Computed values

MgS in P63mc, at 6 GPa by DFT-PBEsol -> length of lattice vector a 3.891 Å, unit cell dimension c 25.24 Å, density 2.263 g/cm3, ⟨dNN⟩ 2.376 Å, distance from magnesium to the closest atom in its first coordination shell 2.373 Å, maximum distance from Mg to its first-shell neighbors 2.381 Å [lab value: MgS (Fm-3m) at ambient pressure: density = 2.68 g/cm³ (pycnometry)]